Simulation summary

Crystal, Symmetry, System, Theory, Remark, Result
Ir3PtGe2Si2, #38, -, r²SCAN, -, mean atomic volume 14.5 Å³/atom
NiAg5, Cmmm, +0.75% biaxial strain in the (001) plane, r2SCAN+SOC, -, density of electronic states g(E) within roughly 0.2 eV on either side of the Fermi level 0.358 states/eV per atom
LiN3, R-3m, -, HSEsol, -, lowest optical phonon frequency at Γ (imaginary shown as negative) 111.7 cm^-1
MgSnO3 (magnesium metastannate), #11, +1.5% biaxial strain in the (001) plane, MACE-MPA-0+D3(BJ) (machine-learned potential), -, mean atomic volume 14.0 Å³/atom
Ag3Cs3As2, #166, -, r²SCAN, -, "lowest optical phonon frequency at Γ (imaginary shown as negative) 38.70 cm^-1; average electronic part of the relative permittivity 6.319; n_avg (long-wavelength limit, mean over directions) 2.514"
PdBaPO6, #149, -, HSE, -, elastic stiffness c33 161.4 GPa; elastic stiffness c44 34.37 GPa; Poisson's ratio (Voigt–Reuss–Hill average) 0.332; v_L (polycrystal) 5.941 km s⁻¹; transverse elastic wave velocity in the polycrystal 2.981 km s⁻¹; Θ_D (elastic) 419.6 K
AlGaPd, #216, -, HSE, -, elastic stiffness c44 31.92 GPa; Poisson's ratio (Voigt–Reuss–Hill average) 0.392; v_L (polycrystal) 4.805 km s⁻¹; transverse elastic wave velocity in the polycrystal 2.027 km s⁻¹; Θ_D (elastic) 264.3 K
AcLi2BS4, #121, -, GGA-PBEsol, -, conduction-band effective mass 0.45 m_e
NbBSe, #166, -0.75% uniaxial strain along [1-100], rev-vdW-DF2, -, density of electronic states g(E) within roughly 0.2 eV on either side of the Fermi level 0.239 states/eV per atom
As2Se3 (arsenic triselenide), #164, +0.8% biaxial strain in the (0001) plane, optB86b-vdW, without LO-TO splitting, top zone-centre optical mode 245 cm^-1
Sn2Zn, #225, -, mBEEF, "doubtful: the k-mesh, or the interpolation on it, may be too coarse", density of electronic states g(E) within roughly 0.2 eV on either side of the Fermi level 0.152 states/eV per atom; average band velocity magnitude at E_F 6.735 10⁵ m/s
In5GaP2Bi4, C2, -, r²SCAN, -, density of electronic states g(E) within roughly 0.4 eV on either side of the Fermi level 0.073 states/eV per atom
SnCdSiO5, #15, at 8 GPa, MACE-MPA-0 (machine-learned potential), -, mean atomic volume 11.8 Å³/atom
MgBaS2, #63, -, HSE03, -, calculated min. direct gap 3.217 eV
NbTaTi2Ge4As4, #107, -, r2SCAN+SOC, -, density of electronic states g(E) within roughly 0.4 eV on either side of the Fermi level 0.277 states/eV per atom
MoNbW8, #2, -3% biaxial strain in the (001) plane, AM05, -, density of electronic states g(E) within roughly 0.2 eV on either side of the Fermi level 0.450 states/eV per atom